DFT results

PbSn4Se5 (#87) by PBEsol => volume 27 Å3/atom